Simulation summary

crystal  functional  work of separation [J/m²]  shortest distance across [Å]  contact potential [eV]
ZrH2(101)/Os(0001), fit 3  r²SCAN+rVV10  3.69  1.82  -1.63